DFT results

Compound	Space group	Method	Result
cesium sodium osmium oxide Cs$_{2}$NaOs$_{3}$O$_{12}$	R$\bar{3}$m, rhombohedral	DFT-r2SCAN	Os–O nearest-neighbor distance 1.77 angstrom; Na–O nearest-neighbor distance 2.27 angstrom; Cs–O nearest-neighbor distance 3.24 angstrom
CaY$_{7}$ intermetallic	Fm$\bar{3}$m, cubic	DFT-r2SCAN	Ca–Y nearest-neighbor distance 3.66 angstrom; Y–Y nearest-neighbor distance 3.66 angstrom
calcium yttrium hafnium phosphide CaY$_{2}$HfP$_{4}$	P2/m, monoclinic	DFT-r2SCAN	Hf–P nearest-neighbor distance 2.68 angstrom; Y–P nearest-neighbor distance 2.77 angstrom; Ca–P nearest-neighbor distance 2.80 angstrom
α-AlBO$_{4}$Pb	-	DFT-r2SCAN	B–O nearest-neighbor distance 1.38 angstrom; Al–O nearest-neighbor distance 1.83 angstrom; Pb–O nearest-neighbor distance 2.33 angstrom
MgMnInS4	Imma	DFT-r2SCAN	Mn–S nearest-neighbor distance 2.42 angstrom; Mg–S nearest-neighbor distance 2.45 angstrom; In–S nearest-neighbor distance 2.60 angstrom
Li4PmTm3Se8	R-3m	DFT-r2SCAN	Li–Se nearest-neighbor distance 2.78 angstrom; Tm–Se nearest-neighbor distance 2.82 angstrom; Pm–Se nearest-neighbor distance 2.90 angstrom
Y4Nb2Sn3C3	C2/c	DFT-r2SCAN	Nb–C nearest-neighbor distance 2.16 angstrom; Y–C nearest-neighbor distance 2.47 angstrom; Sn–Sn nearest-neighbor distance 2.97 angstrom
Rb5US5	C2/m	r2SCAN+rVV10	U–S nearest-neighbor distance 2.58 angstrom; Rb–S nearest-neighbor distance 3.11 angstrom
C$_{7}$H$_{5}$BF$_{2}$O$_{3}$	P2$_{1}$/c, monoclinic	r2SCAN+rVV10	H–O nearest-neighbor distance 0.98 angstrom; C–H nearest-neighbor distance 1.08 angstrom; C–O nearest-neighbor distance 1.22 angstrom; C–F nearest-neighbor distance 1.34 angstrom; B–O nearest-neighbor distance 1.35 angstrom; C–C nearest-neighbor distance 1.38 angstrom
I$_{2}$O$_{6}$Pb	Pbcn, orthorhombic	r2SCAN+rVV10	I–O nearest-neighbor distance 1.82 angstrom; Pb–O nearest-neighbor distance 2.41 angstrom
Tl2CdSnO6	R3	DFT-r2SCAN	Sn–O nearest-neighbor distance 2.06 angstrom; Tl–O nearest-neighbor distance 2.18 angstrom; Cd–O nearest-neighbor distance 2.23 angstrom
KEu(SO4)F	P-1	DFT-r2SCAN	S–O nearest-neighbor distance 1.48 angstrom; Eu–F nearest-neighbor distance 2.35 angstrom; K–F nearest-neighbor distance 2.55 angstrom